rVV10 run on trigonal Hf₂ZrTiSe₈ in P3m1, no. 156 finished: electronic density of states near the Fermi level (within about 0.4 eV) = 0.220 states/eV per atom